First-principles data

When the (010) surface of CaNb2O4 (Pbcm) is calculated with r2SCAN+rVV10, the electron affinity χ from a semilocal functional is 0.59 eV and the ionization potential (semilocal DFT) is 2.09 eV.
When a (01-120) slab of rhombohedral As4CdGa4S (R3m, No. 160) is calculated with r2SCAN+rVV10, the electron affinity χ from a semilocal functional is 4.27 eV and the ionization potential (semilocal DFT) is 5.20 eV.
We ran r2SCAN+rVV10 on a (20-1) slab of monoclinic BiS6Sc3 (P21/m, No. 11) (remark: about 0.8 eV more on a face of like energy) and found that its electron affinity χ from a semilocal functional is 4.02 eV and its ionization potential (semilocal DFT) is 5.84 eV.
We ran r²SCAN on a (110) slab of beta-bismuth tetratitanate and found that its electron affinity χ from a semilocal functional is 3.72 eV and its ionization potential (semilocal DFT) is 6.26 eV.
When a (201) slab of tetragonal NO2RaTa (P4/mmm, No. 123) is calculated with r2SCAN+rVV10 (remark: about 0.9 eV more on a face of like energy), the electron affinity χ from a semilocal functional is 3.15 eV and the ionization potential (semilocal DFT) is 3.84 eV.
When a (100) slab of magnesium aluminate spinel (Fd-3m, No. 227) is calculated with r²SCAN, the electron affinity χ from a semilocal functional is 0.43 eV and the ionization potential (semilocal DFT) is 6.65 eV.
When a (001) slab of tetragonal AgIn2SbTe2 (I-4m2, No. 119) is calculated with r2SCAN+rVV10, the electron affinity χ from a semilocal functional is 4.77 eV and the ionization potential (semilocal DFT) is 4.89 eV.
We ran r2SCAN+rVV10 on the (110) surface of Ga2GeTe (I-42d) and found that its electron affinity χ from a semilocal functional is 4.03 eV and its ionization potential (semilocal DFT) is 4.80 eV.
When a (010) slab of cation-ordered wurtzite N4WZn3 is calculated with r2SCAN+rVV10, the electron affinity χ from a semilocal functional is 2.78 eV and the ionization potential (semilocal DFT) is 5.76 eV.
We ran r2SCAN+rVV10 on the (11-1) surface of LuYO2(O2) (Cm) and found that its electron affinity χ from a semilocal functional is 1.51 eV and its ionization potential (semilocal DFT) is 5.84 eV.
We ran r2SCAN+rVV10 on a (100) slab of orthorhombic BrNZn2 (Pna21, No. 33) (remark: a learned potential puts a cut that couldn't be used 0.06 J/m² lower) and found that its electron affinity χ from a semilocal functional is 4.22 eV and its ionization potential (semilocal DFT) is 6.71 eV.
When the (010) surface of Mg2GeSiN4 (Pmn21) is calculated with r2SCAN+rVV10, the electron affinity χ from a semilocal functional is 1.56 eV and the ionization potential (semilocal DFT) is 4.62 eV.
When the (0001) surface of LiLuS2 (R-3m) is calculated with r2SCAN+rVV10, the electron affinity χ from a semilocal functional is 2.28 eV and the ionization potential (semilocal DFT) is 4.60 eV.
We ran r2SCAN+rVV10 on the (100) surface of Dy3NSe3 (Pnma) (remark: 4f levels left out) and found that its electron affinity χ from a semilocal functional is 3.80 eV and its ionization potential (semilocal DFT) is 5.26 eV.
When a (111) slab of orthorhombic AsK2P2 (Fmmm, No. 69) is calculated with r2SCAN+rVV10, the electron affinity χ from a semilocal functional is 2.04 eV and the ionization potential (semilocal DFT) is 2.79 eV.
We ran r²SCAN on a (110) slab of tetragonal H5LaSr (I41md, No. 109) (remark: a learned potential puts a cut that couldn't be used 0.13 J/m² lower) and found that its electron affinity χ from a semilocal functional is 2.49 eV and its ionization potential (semilocal DFT) is 4.12 eV.
When a (102) slab of tetragonal Ag2SiTe4Zn (I-4, No. 82) is calculated with r2SCAN+rVV10 (remark: a learned potential puts a cut that couldn't be used 0.08 J/m² lower), the electron affinity χ from a semilocal functional is 4.15 eV and the ionization potential (semilocal DFT) is 5.25 eV.
We ran r2SCAN+rVV10 on a (100) slab of orthorhombic La4O4Se3 (Amm2, No. 38) (remark: a learned potential puts a cut that couldn't be used 0.14 J/m² lower) and found that its electron affinity χ from a semilocal functional is 3.07 eV and its ionization potential (semilocal DFT) is 4.64 eV.
We ran r2SCAN+rVV10 on the (101) surface of KBaVO4 (Pnma) (remark: about 0.9 eV less on a face of like energy) and found that its electron affinity χ from a semilocal functional is 1.67 eV and its ionization potential (semilocal DFT) is 6.08 eV.
We ran r2SCAN+rVV10 on a (100) slab of monoclinic CrCsO7V2 (P2/c, No. 13) and found that its electron affinity χ from a semilocal functional is 1.98 eV and its ionization potential (semilocal DFT) is 3.31 eV.
We ran r2SCAN+rVV10 on a (001) slab of tetragonal Bi3O2Se3 (I4/mmm, No. 139) and found that its electron affinity χ from a semilocal functional is 4.46 eV and its ionization potential (semilocal DFT) is 5.05 eV.
When a (0001) slab of rhombohedral aluminum telluride (R-3c, No. 167) is calculated with r2SCAN+rVV10, the electron affinity χ from a semilocal functional is 4.99 eV and the ionization potential (semilocal DFT) is 5.55 eV.
When the (110) surface of AgGaTe2 (I-42d) is calculated with r2SCAN+rVV10, the electron affinity χ from a semilocal functional is 4.16 eV and the ionization potential (semilocal DFT) is 5.08 eV.
When a (100) slab of orthorhombic BaSe4Sm2 (Pnma, No. 62) is calculated with r2SCAN+rVV10 (remark: 4f levels left out), the electron affinity χ from a semilocal functional is 2.83 eV and the ionization potential (semilocal DFT) is 4.48 eV.